DFT results

With r2SCAN meta-GGA, we obtain for Br1 Sb1 Te1 (P3m1, No. 156) (in the SbSeBr lattice) a median optical excitation energy of 3.399 eV.
With DFT (PBEsol), we obtain for Nb1 O8 Sc2 Ta1 (Pnc2, No. 30) (+1.2% isotropic strain within the (001) plane) a calculated minimum direct band gap of 3.002 eV.
Calculations on Ir3 Mn1 O8 (R$\bar{3}$m, No. 166) (-1% [11$\bar{2}$0] uniaxial strain) with rev-vdW-DF2+SOC yield a density of states within about 0.4 eV of the Fermi energy of 0.582 states/eV per atom, a largest local magnetic moment (spin contribution) of 2.808 Bohr magnetons and a maximum absolute local orbital moment of 0.054 Bohr magnetons.
Calculations on Ba5 O1 Sb2 Te1 (P4/mmm, No. 123) (in the Ba$_5$Sb$_2$OSe lattice) with TASK yield a calculated bandgap of 1.6 eV.
With r2SCAN meta-GGA, we obtain for Cu3AuS2 (R32) a lowest optical-branch frequency at the BZ center (negative for an imaginary mode) of 26.28 cm^-1.
Calculations on CrTe5 (Cmcm) with rev-vdW-DF2 yield a density of states within about 0.4 eV of the Fermi energy of 0.485 states/eV per atom, a spin polarisation near the Fermi level of 62.60 % and a largest local magnetic moment (spin contribution) of 2.487 Bohr magnetons.
Calculations on Mo1 Pd3 (R$\bar{3}$m, No. 166) with HSEsol yield a calculated bandgap of 0.0 eV.
With DFT (PBEsol), we obtain for Fe7Pd (Pmmm) a MCA energy density (+ easy axis, − easy plane) of 0.085 MJ/m³, a μ$_{orb}$ of the most magnetic element of 0.051 Bohr magnetons, a Poisson's ratio (Voigt–Reuss–Hill average) of 0.319, a longitudinal acoustic velocity (polycrystalline average) of 5.661 km s⁻¹, a polycrystalline transverse sound velocity of 2.920 km s⁻¹ and a Debye temperature from elastic constants of 428.7 K.